Calculated properties

| Compound | Case | Method | Remark | E_upright/heaped − E_flat [eV] |
|---|---|---|---|---|
| 2-atom titanium cluster supported on β-Si3N4(10-10) bearing 4.5 NH2 and 4.5 NH per square nanometre | no reaction with the surface | HSE06+D3(BJ)//r²SCAN+rVV10 | the same calculation in r2SCAN+rVV10 missed its lab check; may include a change of the surface itself; rests on an intact structure that is metastable against reacting with the surface; the flat form isn't level | -0.23 |
| 3-atom W cluster on bare hexagonal La2O3(0001) | no reaction with the surface | rev-vdW-DF2 | the same calculation in r2SCAN+rVV10 missed its lab check | 1.74 |
| a 2-atom In cluster on bare C54-TiSi2(001) | unreacted with the surface | GGA-PBEsol | the same calculation in r2SCAN+rVV10 missed its lab check; rests on an intact structure that is metastable against reacting with the surface; the thin slab distorts; the surface is metastable, as it has a lower form | 1.83 |
| a 4-atom Zn cluster on TiN(111), with a full layer of O in the places of the next N | unreacted with the surface | GGA-PBEsol | the same calculation in r2SCAN+rVV10 missed its lab check; a larger cell may hold a lower, longer shape; an idealized termination | 0.57 |
| a 6-atom Nb cluster on bare wurtzite ZnO(10-10) | unreacted with the surface | GGA-PBEsol | the same calculation in r2SCAN+rVV10 missed its lab check; a larger cell may hold a lower, longer shape; rests on an intact structure that is metastable against reacting with the surface; the flat form isn't level | -0.67 |
| Zn_6 cluster on α-cristobalite SiO2(101) (2.4 OSiMe3/nm², 2.4 OH/nm²) | no reaction with the surface | r²SCAN+rVV10 | this method missed its lab check; may include a change of the surface itself; an atom lies within the surface; the flat form isn't level | -0.58 |
| cluster of 3 Bi atoms on the bare TiC(100) surface | no reaction with the surface | RPBE | the same calculation in r2SCAN+rVV10 missed its lab check | 0.98 |
| Mg_5 on single-layer MoTe2 | no reaction with the surface | GGA-PBEsol | the same calculation in r2SCAN+rVV10 missed its lab check | 0.41 |
| cluster of 6 In atoms on the bare InP(110) surface | no reaction with the surface | HSE06+D3(BJ)//r²SCAN+rVV10 | the same calculation in r2SCAN+rVV10 missed its lab check; the flat form isn't level | 0.55 |
| cluster of 4 Au atoms on the bare RuAl(110) surface | no reaction with the surface | GGA-PBEsol | the same calculation in r2SCAN+rVV10 missed its lab check; a larger cell may hold a lower, longer shape | 0.75 |
| a 6-atom Zn cluster on Mo(110), with half a layer of O in threefold hollows (2×1) | unreacted with the surface | r²SCAN+rVV10 | this method missed its lab check; a larger cell may hold a lower, longer shape; the flat form isn't level | 0.16 |
| a 4-atom Zn cluster on monolayer MoSe2 | unreacted with the surface | HSE06+D3(BJ)//r²SCAN+rVV10 | the same calculation in r2SCAN+rVV10 missed its lab check | 0.12 |
| Zn_5 cluster adsorbed on Rh(111) | no reaction with the surface | r²SCAN+rVV10 | this method missed its lab check; a larger cell may hold a lower, longer shape; the slab's magnetism may be an artefact | 0.76 |
| a 3-atom Sn cluster on bare WC(0001), ending in W | unreacted with the surface | RPBE | the same calculation in r2SCAN+rVV10 missed its lab check | 1.99 |
| Re_2 on θ-TaN(0001) terminated by 1 ML NH at the next N sites | no reaction with the surface | RPBE | the same calculation in r2SCAN+rVV10 missed its lab check; rests on an intact structure that is metastable against reacting with the surface; an idealized termination; the flat form isn't level | -1.50 |